DFT results

CrB-type VB [Cmcm]; AM05; lowest optical phonon at the zone centre (negative if imaginary) 297.3 cm⁻¹
intermetallic CaZnAl [P4/nmm]; GGA-PBEsol; lowest optical phonon at the zone centre (negative if imaginary) 77.96 cm⁻¹; resistivity from phonons at 300 K (in the basal plane) 17.02 μΩ cm; resistivity from phonons at 300 K (along c) 66.28 μΩ cm; electron-phonon coupling constant λ 0.449; electrons' mean free path at 300 K 6.617 nm
SnHf2SSe5 [P3m1], uniaxially strained by +0.8% along [11-20]; HSE06+D3(BJ); lowest optical phonon at the zone centre (negative if imaginary) 22.35 cm⁻¹
In2Ga2SSe3 [Pm], -3% biaxial strain in the (001) plane; HSE06+D3(BJ); lowest optical phonon at the zone centre (negative if imaginary) 49.02 cm⁻¹
vanadium tungsten boride (VWB2) [Amm2], at 10 GPa; HSE; lowest optical phonon at the zone centre (negative if imaginary) 230.6 cm⁻¹
strontium oxide (SrO3) [Aea2], at 15 GPa; GGA-PBEsol; lowest optical phonon at the zone centre (negative if imaginary) 26.75 cm⁻¹; mean electronic relative permittivity 3.378; long-wavelength refractive index (mean over directions) 1.838
intermetallic CaMg2Pt3 [P4/mmm]; HSE; lowest optical phonon at the zone centre (negative if imaginary) 61.62 cm⁻¹
tin arsenide (SnAs) [P63/mmc]; GGA-PBEsol; lowest optical phonon at the zone centre (negative if imaginary) 58.03 cm⁻¹
intermetallic W2MoAl [P42/mmc]; EAM (force field); lowest optical phonon at the zone centre (negative if imaginary) 123.1 cm⁻¹
intermetallic LiNbOsSn [F-43m]; MACE-MPA-0+D3(BJ) (machine-learned potential); lowest optical phonon at the zone centre (negative if imaginary) 167.7 cm⁻¹
GeSc2Te4 [R-3m]; rVV10; lowest optical phonon at the zone centre (negative if imaginary) 41.30 cm⁻¹
copper indium gallium sulfide (Cu2InGaS4) [I-4], strained +5.4% in shear between [001] and [110]; r²SCAN; lowest optical phonon at the zone centre (negative if imaginary) 75.60 cm⁻¹